{"compound": "CaGeC2O6", "space_group": "R-3", "method": "PBE0-1/3", "theoretical electronic band gap [eV]": 6.38}
{"compound": "intermetallic SrAu2Ga2", "space_group": "P4/nmm", "system": "pressurized to 2 GPa", "method": "HSEsol+SOC", "theoretical electronic band gap [eV]": 0.00}
{"compound": "ordered In0.25Ga0.75Se", "space_group": "R3m", "method": "TASK", "theoretical electronic band gap [eV]": 1.84}
{"compound": "AuCu5P (gold copper phosphide)", "space_group": "P4/mmm", "method": "revTPSS", "theoretical electronic band gap [eV]": 0.00}
{"compound": "intermetallic Pt5Zn3", "space_group": "Cmmm", "system": "uniaxial strain ε = -2% along [001]", "method": "DFT-PBEsol", "theoretical electronic band gap [eV]": 0.00}
{"compound": "LaAu6Si2 (lanthanum gold silicide)", "space_group": "P4/mmm", "method": "r²SCAN+rVV10", "theoretical electronic band gap [eV]": 0.00}
{"compound": "K2Cd2STeSe", "space_group": "Cm", "system": "-0.75% (001) biaxial strain", "method": "hybrid DFT (HSE06)", "theoretical electronic band gap [eV]": 2.18}
{"compound": "HfZrIr2Co2In2", "space_group": "P-4m2", "method": "PBEsol+SOC", "theoretical electronic band gap [eV]": 0.00}
{"compound": "BaSb3 (barium antimonide)", "space_group": "P21/c", "system": "pressurized to 6 GPa", "method": "TASK", "theoretical electronic band gap [eV]": 0.00}
{"compound": "ordered Al0.5In0.5Se", "space_group": "R3m", "method": "hybrid DFT (HSE06)", "theoretical electronic band gap [eV]": 0.19}
{"compound": "Ga2Hf2O7 (gallium hafnium oxide)", "space_group": "C2/m", "method": "r²SCAN+rVV10", "theoretical electronic band gap [eV]": 3.13}
{"compound": "ordered SrS0.25Se0.75", "space_group": "Cmmm", "method": "TM", "theoretical electronic band gap [eV]": 2.23}
{"compound": "ordered Sc0.25Al0.5Ga0.25N", "space_group": "Cmmm", "method": "WC", "theoretical electronic band gap [eV]": 2.11}
{"compound": "Ge3ZnS3Se", "space_group": "R3m", "method": "hybrid DFT (HSE06)", "theoretical electronic band gap [eV]": 0.20}
{"compound": "ordered RbO2I0.25Cl0.75", "space_group": "Imm2", "system": "+2% strain along [010], no Poisson relaxation", "method": "hybrid DFT (HSE06)", "theoretical electronic band gap [eV]": 3.13}
{"compound": "Ag2InGaO4", "space_group": "P-3m1", "method": "M06-HF", "theoretical electronic band gap [eV]": 9.50}
{"compound": "BaAgTeF", "space_group": "P4/nmm", "system": "on the lattice of EuAgTeF", "method": "hybrid DFT (HSE06)", "theoretical electronic band gap [eV]": 2.44}
{"compound": "Na2La2NCl5", "space_group": "I4/mmm", "method": "GW (G0W0@HSE06)", "theoretical electronic band gap [eV]": 0.56}
{"compound": "AgInP2SeS5", "space_group": "P1", "method": "rev-vdW-DF2", "theoretical electronic band gap [eV]": 0.94}
{"compound": "Hf2VWC4 (hafnium vanadium tungsten carbide)", "space_group": "C2/m", "system": "lattice parameters set to Hf2NbWC4 values", "method": "DFT-PBEsol", "theoretical electronic band gap [eV]": 0.00}
{"compound": "IrRh6In", "space_group": "P4/mmm", "system": "+3% uniaxial strain along [001]", "method": "DFT-PBEsol", "theoretical electronic band gap [eV]": 0.00}
{"compound": "In2GeF6", "space_group": "C2/m", "system": "on the lattice of In2TiF6", "method": "hybrid DFT (HSE06)", "theoretical electronic band gap [eV]": 3.14}
{"compound": "intermetallic Mg4Pd6SnPb", "space_group": "C2/m", "method": "hybrid DFT (HSE06)", "theoretical electronic band gap [eV]": 0.00}
{"compound": "intermetallic TaNi6Cd", "space_group": "P4/mmm", "system": "-1% (001) biaxial strain", "method": "hybrid DFT (HSE06)", "theoretical electronic band gap [eV]": 0.00}